Crystal & Space group & Case & Method & Result \\
\hline
AuAl₂ & I4/mcm, No. 140 & +0.75% biaxial strain in the (110) plane & DFT (PBEsol) & density of states N(E) averaged over approximately E_F ± 0.2 eV 0.360 states/eV per atom; elastic strain energy 1.046 meV atom⁻¹; mean in-plane stress (negative in compression) 0.953 GPa \\
ZnNiPCl & - & freestanding sheet & DFT (PBEsol) & density of states N(E) averaged over approximately E_F ± 0.2 eV 0.683 states/eV per atom; spin polarisation near the Fermi level -71.95 %; largest atomic spin magnetic moment 1.096 Bohr magnetons \\